Nb3CrC4 (Pm-3m), (001) biaxial strain, ε = -2%; HSE; computed electronic band gap 0.00 eV
Zr2CO (R-3m), external pressure of 2 GPa; GGA-PBEsol; computed electronic band gap 0.00 eV
ordered Mg0.5Zn0.5S (P-4m2); DSH; computed electronic band gap 4.51 eV
CdMgZn3S2Te3 (Cm); HSE; computed electronic band gap 2.20 eV
stannite Cu2HgSnTe4; HSE; computed electronic band gap 0.41 eV
Si (Ia-3), -1% biaxial strain in the (111) plane; GGA-PBEsol; computed electronic band gap 0.00 eV; vs experimental value: unstrained Si (BC8, Ia-3): band gap = 0.03 eV (direct)
Ca2Au (Cmce), [100] axis strained uniaxially by -0.5%; HSE; computed electronic band gap 0.00 eV
MgCaO2 (R-3m), on the lattice of MgCdO2; DD-RSH-CAM; computed electronic band gap 8.06 eV
PtPdAgGa (P4mm), fixed PtPdAgAl cell; M06-SX; computed electronic band gap 0.00 eV
CaBiSe3 (C2/m); HSE; computed electronic band gap 1.68 eV
C2Cl4S2 (P21/c), external pressure of 1.5 GPa; GW (G₀W₀@HSE06); computed electronic band gap 5.57 eV
HfZr2SiO8 (I-42m), external pressure of 10 GPa; AM05; computed electronic band gap 4.04 eV
Zn3AlO4 (I-42m); HISS; computed electronic band gap 0.00 eV
ordered Pd4Te0.5S0.5 (P-4); HSE; computed electronic band gap 0.00 eV
CaMn2As2 (P-3m1), +3% biaxial strain in the (0001) plane, other dimensions held; DFT-LDA (remark: not the ground state); computed electronic band gap 0.00 eV
MoSi2 (P4/mmm), fixed MoAl2 cell; HISS; computed electronic band gap 0.00 eV
LaPtSi (I41md), -1% biaxial strain in the (001) plane; GGA-PBEsol; computed electronic band gap 0.00 eV; vs experimental value: unstrained LaPtSi (tI12, I41md): band gap = 0 eV (a metal, no gap)
Zn2Hg2SeTe3 (P3m1); HISS; computed electronic band gap 0.67 eV
NiRhCo8 (P4/m); HSE; computed electronic band gap 0.00 eV
Mg4Te3O (P-43m); HSE; computed electronic band gap 0.92 eV
Sr2CdMoO6 (I4/m); HSE12; computed electronic band gap 4.25 eV
AlTaO4 (I41/a); evGW@r²SCAN; computed electronic band gap 6.03 eV
γ′-GaSe (R-3m); r²SCAN+D3(BJ); computed electronic band gap 1.29 eV; vs experimental value: GaSe (ε): band gap = 2.0 eV (298 K, direct)
Fr2AsOCl4F (I4mm), [001] axis strained uniaxially by -2.4%; HSE; computed electronic band gap 3.57 eV